Computed values

Compound, Symmetry, Case, Functional, Calculated band gap [eV]
In2PAs, Cm, "(010) surface, 10.6 Å film", HSE06, 1.51
SrCuSn2, -, "(001) film, about 9 Å thick", HSE12s, 0.00